Simulation summary

LC-ωPBE predicts that a Si dangling bond backed by two O and one Si near the SiO2/Si(110) interface (1.4 Å into the amorphous SiO2 from interface 1, total charge 0, reaction: Si• + HF → Si-F + H) (remark: one path at one site in one model; not checked against measurements) has a ΔE(∞), reactants and products each at infinite separation of -0.74 eV.
r2SCAN+rVV10 gives a trivalent silicon defect bonded to two Si atoms and one O atom near the interface of La-doped HfO2/SiO2 on Si(001) (0.5 Å into the Si from interface 1, the upper (001) face of Si against SiO2, total charge 0, reaction: Si• + H2 → Si-H + H) (remark: one path at one site in one model; may include a change elsewhere in the stack; the same calculation in HSE06 missed its lab check) a ΔE(∞), reactants and products each at infinite separation of 0.99 eV.
r2SCAN meta-GGA predicts that a Si dangling bond (backed by three Si, a centre of the Pb family) near the interface of Si2N2O on Si(001) (0.8 Å into the Si from interface 1, total charge 0, reaction: Si• + HF → Si-F + H) (remark: one path at one site in one model; an end point may not be fully relaxed; not checked against measurements) has a ΔE(∞), reactants and products each at infinite separation of 0.49 eV.
r2SCAN meta-GGA predicts that a twofold-coordinated N with a dangling bond (bonded to two Si) near Si3N4/GaN interfaces on polar GaN faces (3.3 Å into the amorphous Si3N4 from interface 2, the N face, (000-1), of GaN against Si3N4, total charge 0, reaction: N• + H2 → N-H + H) (remark: one path at one site in one model; not checked against measurements) has a ΔE(∞), reactants and products each at infinite separation of 0.41 eV.